DFT results

formula & symmetry & case & functional & remark & result \\
\hline
ZnO & - & substitutional tin on the zinc site (Sn_Zn) & HSE06 & - & minimum Sn–O interatomic distance in charge state +2 1.96 Å; Sn displacement from the ideal lattice site, charge state +2 0.03 Å; minimum Sn–O interatomic distance in charge state +1 2.00 Å; Sn displacement from the ideal lattice site, charge state +1 0.01 Å \\
Ag at the (10-12)[1-210] symmetric tilt grain boundary in hcp Ru & - & substituting for Ru 1.9 Å from the boundary plane, one solute atom per 0.69 nm² & r2SCAN & this method missed its lab check & solute segregation energy, referenced to a substitutional site in bulk Ru (negative values favour segregation) -0.18 eV \\
gas-phase dissociation ZnEt2(thf) → ZnEt(thf) + C2H5 & - & thf: tetrahydrofuran & B2GP-PLYP-D3(BJ)//ωB97X-D3(BJ) & not checked against measurements & 0 K bond dissociation energy 2.86 eV \\
α-cristobalite SiO2(101) at a surface fluorine density of 4.9 nm⁻² & - & etch step (*O)SiF3 + F(g) → *O• + SiF4(g) (F• breaking the last Si-O back bond, from the Si side; once the site has reacted with 2 HF), cell area 1.63 nm² & r²SCAN+rVV10 & - & Bader charge on the reacting Si atom in the transition state 3.39 e; Bader charge on the reacting O atom in the transition state -1.64 e; Bader charge on the reacting F atom in the transition state -0.24 e \\
amorphous InGaZnO4 of low density (5.53 g/cm³) & - & Ga atom (bonded to 4 O; 3.74 Å from the defect) at an O vacancy holding one H (charge +1; as H on metal; the missing O was bonded to 1 In, 1 Ga and 1 Zn; nearest metals Ga at 1.7 Å, Zn at 2.0 Å, In at 2.3 Å, Ga at 2.8 Å and Ga at 3.3 Å) & r2SCAN & not checked against measurements; a learned potential made the glass; includes a lasting rearrangement of the glass; without the cell's charged background, about 0.2 eV higher per unit of positive charge; with the core hole its sign may differ & initial-state Ga 1s core-level binding energy shift relative to the Ga average in the defect-free film 0.71 eV; Ga 1s binding energy shift in the initial-state approximation, relative to the same atom without the defect 0.26 eV \\
InCl2(H2O)-AsH2 + H2O2 reaction in water (In–As bond oxidation, cluster model of InAs) & - & explicit solvation by 3 extra waters, 1 molar etchant, oxidation in more than one elementary step & LC-ωPBE-D3(BJ)/SMD//B3LYP-D4 & this method missed its lab check; no saddle was found, so a constrained structure stands in for it; includes the metal's uptake of water; the metal may hold too few waters & ΔG‡(TS2) with respect to the separated reactants for In–As bond scission at 25 °C -253.4 kJ/mol \\
a free-standing (100) film of 2 cation layers cut from non-polar orthorhombic (Pbcn) HfO2 & - & indexed on a 4.9 × 5.7 × 5.2 Å cell, bare & r²SCAN+rVV10 & not checked against measurements; the film left that phase as it relaxed, and what it became depends on the search & half the slab's total excess 2D stress along the 5.20 Å lattice vector (tensile positive) 0.84 N/m; half the slab's total excess 2D stress perpendicular to the 5.20 Å lattice vector (tensile positive) 3.14 N/m; excess shear stress abs(σ12) per slab surface (axis 1 along the 5.20 Å lattice vector) 5.42 N/m \\
adsorbate-free Mo(110) & - & Ga atom (in C4H10Ga; bonded to 2 C, and to 4 Mo of the surface) of reacted GaEt3 (split into C4H10Ga (on Mo) and C2H5 (on Mo)), coverage 0.89 × 10¹⁴ cm⁻² & r²SCAN+rVV10 & other products may be lower & minimum Ga–C bond length 1.99 Å; d_max(Ga–C) 2.22 Å; min. Ga-Mo bond length (to surface) 2.65 Å; longest Ga–Mo(surf) bond length 3.06 Å; z − z(top heavy atom of the adsorbate-free surface) 2.1 Å \\
HfSiO4 & I4_1/amd & substitutional yttrium on the silicon site (Y_Si) & r2SCAN & this charge state isn't settled & minimum Y–O interatomic distance in charge state -1 2.03 Å; Y displacement from the ideal lattice site, charge state -1 0.48 Å \\
Si-terminated MoSi2(10-11) slab (hexagonal bulk structure) with C2H5 adsorbed & - & - & rev-vdW-DF2 & - & minimum adsorbate–surface C–Si distance 1.91 Å; length of the C–H bond in the adsorbed state 1.10 Å; intramolecular C–C bond length of the adsorbed species 1.53 Å \\
Σ5 (210)[001] symmetric tilt grain boundary in diamond-cubic Si & - & - & HSE06 & from thin grains and few k-points, so it can be tenths of an eV off & computed band-gap energy 1.27 eV; highest occupied level relative to the bulk VBM -0.06 eV; lowest unoccupied level relative to the bulk conduction band minimum 0.08 eV \\
amorphous In-Ga-Zn oxide (In:Ga:Zn = 4:1:1) & - & Zn atom (bonded to 5 O; 2.52 Å from the defect) at an O vacancy (charge 0; the missing O was bonded to 2 In, 1 Ga and 1 Zn; nearest metals Ga at 1.3 Å, In at 2.0 Å, In at 2.4 Å, Zn at 2.5 Å and In at 3.5 Å) & HSE06 on r²SCAN geometries & such values missed their lab check; a learned potential made the glass & ⁶⁷Zn quadrupolar coupling constant C_Q -33.0 MHz \\
splitting of Si(OH)F2-OSiH3 (model cluster for SiO2) at its Si–O bond by the HF2⁻ anion together with the NH4⁺ cation in aqueous medium & - & associative reaction path, 1 M etchant as a preformed complex, 3 added explicit waters & ωB97M-V/C-PCM//B3LYP-D4 & this method missed its lab check; the change with temperature is unreliable & lg(k/s⁻¹) per bond from Eyring theory at 80 °C and c(preassociated etchant) = 1 mol/L 5.7 \\
bare rutile SnO2(110) & - & ordered monolayer of the thiol C8H18S (R-SH → RS* + H*, R = octyl, H* on a surface anion), grafting density 3.11 molecules/nm², 2 per simulation cell & BEEF-vdW on rev-vdW-DF2 geometries & not checked against measurements; sensitive to the slab's thickness & per-molecule reaction energy ΔEr (from the uncoated surface and gaseous reactant, ΔEr < 0 favorable) -1.90 eV \\
bare NiAl(110) & - & surface Al atom (bonded to 6 Ni and 2 Al, and to F and N of the adsorbate; 0.3 Å above the adsorbate-free surface's top heavy atom) beside reacted NF3 (split into N (on Al and Ni) and 3 × F (on Al)), coverage 1.08 per nm² & r²SCAN+rVV10 & other products may be lower & minimum Al–Ni bond length 2.60 Å; d_max(Al–Ni) 2.79 Å; shortest Al–Al bond 3.00 Å; upper end of the Al–Al bond-length range 3.01 Å; Al–F(ads) bond length 1.67 Å; Al–N(ads) bond length 1.95 Å \\
LiTaO3 & R3c & LiNbO3-type crystal, [1-100] shear loading on (11-20), cell otherwise free to relax & r2SCAN & this method missed its lab check; in r2SCAN an instability sets in before the peak & ideal shear strength (first maximum of the true stress) 11.9 GPa; normalized ideal shear strength τ_max/G 0.126 \\